Calculations on one impact of a neutral 15 eV He atom on bare W(100) (incident along the normal, on a line that passes 1.87 Å from W at the top and 0.60 Å from W 1.5 Å below the top, slab at 0 K, at the moment of the greatest force on the projectile) with RPBE on r2SCAN geometries (remark: not checked against measurements; one trajectory, not a mean) yield a potential energy change ΔE_pot from the resting slab and far-off projectile of 11.81 eV.